We ran r2SCAN on Ti2Rh3Sn [P-3m1] and found that its abs. cross section per particle volume (small sphere in water, 400–700 nm) is 8.7 μm²/μm³ and its abs. cross section per particle volume (small sphere in water, 700–1350 nm) is 5.7 μm²/μm³.

When ordered Zr0.5Ti0.5Si [No. 31] is calculated with r2SCAN, the abs. cross section per particle volume (small sphere in water, 400–700 nm) is 15 μm²/μm³ and the abs. cross section per particle volume (small sphere in water, 700–1350 nm) is 5.1 μm²/μm³.

We ran r2SCAN on magnesium manganese sulfide (MgMn4S8) [No. 216] and found that its abs. cross section per particle volume (small sphere in water, 400–700 nm) is 17 μm²/μm³ and its abs. cross section per particle volume (small sphere in water, 700–1350 nm) is 9.2 μm²/μm³.

When CaLa2SbN [No. 123] is calculated with r²SCAN+rVV10, the abs. cross section per particle volume (small sphere in water, 400–700 nm) is 14 μm²/μm³ and the abs. cross section per particle volume (small sphere in water, 700–1350 nm) is 18 μm²/μm³.

When WPt9Zn2 [P4/mmm] is calculated with r2SCAN, the abs. cross section per particle volume (small sphere in water, 400–700 nm) is 9.2 μm²/μm³ and the abs. cross section per particle volume (small sphere in water, 700–1350 nm) is 2.8 μm²/μm³.

When yttrium zinc telluride (YZnTe2) [No. 38] is calculated with r²SCAN+rVV10, the abs. cross section per particle volume (small sphere in water, 400–700 nm) is 9.6 μm²/μm³ and the abs. cross section per particle volume (small sphere in water, 700–1350 nm) is 10 μm²/μm³.

We ran r2SCAN on intermetallic ScCuAu4 [No. 123] and found that its abs. cross section per particle volume (small sphere in water, 400–700 nm) is 19 μm²/μm³ and its abs. cross section per particle volume (small sphere in water, 700–1350 nm) is 5.9 μm²/μm³.

We ran r2SCAN on ordered Pd3In0.5Ga0.5 [No. 123] and found that its abs. cross section per particle volume (small sphere in water, 400–700 nm) is 15 μm²/μm³ and its abs. cross section per particle volume (small sphere in water, 700–1350 nm) is 4.5 μm²/μm³.